| formula | symmetry | method | excess of the least direct gap over the band gap in PBEsol-1/2 [eV] |
|---|---|---|---|
| Mg2Cd3Se5 | I-4m2 | PBEsol-1/2 | 0.00 |
| monoclinic Sr₂BaI₆ | C2/c, monoclinic | PBEsol-1/2 | 0.05 |
| trigonal Ag₂CaS₂ | P-3m1, trigonal | PBEsol-1/2 | 0.04 |